DFT results

cubic cadmium sulfide (space group F-43m, cubic), (110) surface plane, 16.8 Å thick layer by rSCAN -> ionization potential (IP) 6.33 eV; vs experiment: CdS (phase not stated): ionisation energy 6.7 eV (single crystal, (110) face, 1x1 surface)
cubic NiAl (nickel monoaluminide) (space group P2_13, cubic), (001) surface plane, 11.6 Å thick layer by GGA-PBE -> surface energy σ 1.78 J m⁻²
ScIn3N4 (space group P-43m), O substituting for N, 1 in 16 by SevenNet-0 (machine-learned potential) -> ΔE_sub -3.00 eV
monoclinic Al2InN4Sc (space group Pm, monoclinic) by r²SCAN -> mean electronic dielectric constant ε∞ 5.452
rhombohedral KBr (potassium bromide) (space group R-3m, rhombohedral), Te_Br, -2.4% (111) epitaxial strain, dopant fraction 1/16 by GGA-PBE (remark: doubtful) -> highest spin moment of any atom 0.340 μ_B
orthorhombic GeO4Si (space group Cmmm, orthorhombic), N_O (next to 1 Ge and 2 Si), doped with 12.5% nitrogen and biaxially strained by +2% in the (001) plane (tetragonal {001}) by HSE06@PBE (remark: doubtful) -> calculated maximum gap around the Fermi energy 2.467 eV
trigonal MoN2Ti (space group P3m1, trigonal), neutral V_Mo (site 1 of 2), 32-site supercell by GGA-PBE -> density of states within about 0.4 eV of the Fermi energy 0.462 states/eV per atom
Al4P3As (space group Cm), neutral P vacancy (site 3 of 3), 32-atom cell by GGA-PBEsol (remark: doubtful: the moment doesn't fit the electron count, so bands are partly filled on this k-mesh) -> calculated maximum gap around the Fermi energy 0.951 eV, calculated highest occupied to lowest unoccupied eigenvalue gap 0.000 eV
orthorhombic BaO6Sc2Zr (space group Pmc2_1, orthorhombic) by LDA -> average electron effective mass 1.39 m_0
rhombohedral Ge2MgO6Zn (space group R3, rhombohedral) by r²SCAN -> lattice parameter a 4.953 Å, c lattice constant 13.82 Å
S3Se3Sn2Ti, sheet by SevenNet-l3i5 (machine-learned potential) -> formation enthalpy -0.64 eV atom⁻¹
tetragonal MgO2Pb (space group P4mm, tetragonal), sheet, layer count 1 by rev-vdW-DF2 -> formation enthalpy -1.83 eV atom⁻¹
B2 CoFe, neutral V_Fe, 32-site supercell by GGA-PBE -> density of states within about 0.4 eV of the Fermi energy 0.563 states/eV per atom, spin polarisation near the Fermi level -47.69 %, cell spin magnetic moment 69.45 μ_B, highest spin moment of any atom 2.868 μ_B
TiPtSi2 (space group Pm), Ag substituting for Pt (site 2 of 4), 1 in 8 by GGA-PBEsol -> lattice parameter a 5.601 Å, cell parameter along the b axis 3.381 Å, c lattice constant 12.88 Å, avg. dopant–NN distance (10 neighbors) 2.725 Å, relative variation of the volume per atom 0.565 %
TaRhTe4, sheet by r2SCAN+rVV10 (remark: doubtful: it includes the strain energy of another functional's geometry) -> formation enthalpy -0.38 eV atom⁻¹
orthorhombic Mg3SSe2 (space group Cmc2_1, orthorhombic), (010) surface plane, 10.8 Å thick layer by GGA-PBEsol -> E_vac − E_CBM 3.54 eV